- Ge2 Lu1 O7 Y1 (space group C2, No. 5): GGA-PBEsol unit-cell parameter a 6.908 Å, lattice constant b 9.039 Å, lattice constant c 4.944 Å